Computed values

When an isolated 1.24 nm thick (100) slab of CoSi₂ in Fm3̄m (9 atomic layers, both faces Si-terminated, with 7.1 O atoms/nm² adsorbed in an ordered layer on the top face, 300 K, current along [001]) is calculated with r²SCAN (remark: not checked against measurements; magnetic here, unlike the bulk, perhaps spuriously), the ballistic conductance per unit width is 8.98 G₀/nm, the ballistic electrical conductance divided by cross-section area is 0.561 ×10¹⁵ S/m², the specific ballistic conductance (G/A) divided by its bulk value is 0.708, the σ/σ_bulk (same constant τ) is 0.507, the ratio of majority-spin to total ballistic conductance is 52 % and the ballistic conductance ratio G/G_clean (same crystallographic direction) is 0.610.
When an O atom (bonded to 1 Ga and 2 Zn; 3.17 Å from the defect) at an O vacancy holding two H (charge +2; as one H on metal and a hydroxyl; the missing O was bonded to 1 Ga and 3 Zn; nearest metals Ga at 1.7 Å, Zn at 2.3 Å, Zn at 2.8 Å, Zn at 3.0 Å and Zn at 3.4 Å) in amorphous Ga-Zn-O with Ga:Zn = 1:2 is calculated with r²SCAN (remark: such values missed their lab check; a learned potential made the glass), the ¹⁷O NMR quadrupolar coupling parameter C_Q is 4.35 MHz and the asymmetry parameter of the nuclear quadrupole interaction is 0.29.
When gaseous WCl3(NH2) (name: amidotrichlorotungsten) is calculated with binary-encounter-Bethe (BEB) theory on G0W0 levels//ωB97X-D3(BJ) (remark: not checked against measurements), the peak electron-impact total ionization cross section (TICS) is 18.7 Å² and the electron ionization (EI) cross-section peak energy is 69 eV.
We ran HSE06 on a titanium interstitial (Tiᵢ) in α-Bi₂Te₃ (remark: this charge state isn't settled) and found that its nearest-neighbor Ti-Te distance (charge state +3) is 2.84 Å and its nearest-neighbor Ti-Te distance (charge state +2) is 2.90 Å.
We ran r²SCAN on interstitial H near the amorphous Al₂O₃/β-Ga₂O₃(2̄01) interface (4.2 Å into the amorphous Al2O3 from interface 2, bonded to 1 O at charge +1, bonded to 2 Al at charge -1) (remark: one site in one model; its depth differs with its charge; the same calculation in HSE06 missed its lab check) and found that its effective electron correlation energy, U_eff, of the defect in charge state 0 is -2.75 eV.
We ran rev-vdW-DF2 on the dissociation of adsorbed NiCl₂ into adsorbed NiCl and Cl on Ni(111) and found that its transition-state Ni–Cl bond length for the bond being broken is 2.81 Å, its transition-state imaginary-mode wavenumber with immobile slab atoms, sign dropped is 80 1/cm, its Q_ads^TS (Bader, net) is -0.59 e and its zero-point energy contribution to the forward activation barrier is -0.01 eV.
When the wet-etch step in which water, helped by NH₃, breaks the Si-Si bond of SiF₂-Si on an edge of a ten-atom silicon cluster terminated by H (cluster model of the (100) Si face) (3 further explicit waters, etchant at 1 mol/L, associative path) is calculated with r²SCAN-D4/SMD//B3LYP-D4 (remark: this method missed its lab check; the change with temperature is unreliable), the lg(k/s⁻¹) per bond from Eyring theory at 80 °C and c(etchant) = 1 mol/L is 6.4.
We ran DD-r²SCAN + one-dimensional multiphonon theory with HSE06 coupling on N on O's site next to a vacancy of O in monoclinic HfO2 in P21/c (on the O site with 3 Hf neighbours at a mean 2.08 Å and the O site with 3 Hf neighbours at a mean 2.08 Å, net spin 0 μB at charge +3 and 1 μB at charge +2, in a metastable form at charge +2) (remark: one charge is never the lowest (negative U); from an extrapolated curve; other routes probably dominate; depends on where the coupling is taken; such values missed their lab check badly, and real capture can be far faster) and found that its direct nonradiative multiphonon electron capture cross section at T = 300 K, initial charge state +3 is 7.2e-18 cm².
We ran r²SCAN-D4//ωB97X-D3(BJ) on the vapor-phase abstraction reaction of Zn(C₂H₅)₂ with oxygen atoms producing Zn(C₂H₄)(C₂H₅) and OH and found that its ΔH of reaction at 298 K is -67.2 kJ mol⁻¹.
We ran HSE06-D3(BJ)//r²SCAN+rVV10 on the reaction O-H* + InMe2(dmp) → O-InMe(dmp)* + CH4 (first ligand exchange; dmp = 3-dimethylaminopropyl) on amorphous InGaZnO₄ surface with 6.9 OH groups per square nanometer (1.16 nm² cell) (remark: not checked against measurements; one patch of a glass that a learned potential made) and found that its ΔE from infinitely separated reactants to infinitely separated products is -2.03 eV, its energy of the adsorbed products relative to the separated reactants, prior to desorption is -2.34 eV and its gaseous product desorption energy is 0.31 eV.
When the reactant complex of the gas-phase oxidative addition Cu(acac) + NH3 → CuH(acac)(NH2) (singlet; acac: acetylacetonate) is calculated with PW6B95-D3(BJ)//ωB97X-D3(BJ) (remark: not checked against measurements), the ΔH_298 with respect to the isolated reactants is -105.5 kJ mol⁻¹.
We ran harmonic transition-state theory on rev-vdW-DF2 on the reaction Rh(Me-amd)(CO)2* → Rh(CH3NC(CH3)NCH2)(CO)2* + H* on Rh(111) precovered with 5.7 NH per nm² (1.57 nm² cell, Me-amd: N,N'-dimethylacetamidinate) (remark: this method missed its lab check on clean surfaces' barriers; may be too fast, as any rise to the separated fragments isn't counted) and found that its log10 k_fwd (s⁻¹) at 200 °C is 4.4, its log10 k_fwd (s⁻¹) at 300 °C is 5.5, its log10 k_fwd (s⁻¹) at 400 °C is 6.4 and its log10(sr) at 300 °C, with sr the reactive sticking coefficient without blocking by the layer is 0.0.